HfSeTe in C2/m / PBE+D3(BJ) / mean distance from Hf to its 6 nearest neighbours 2.772 Å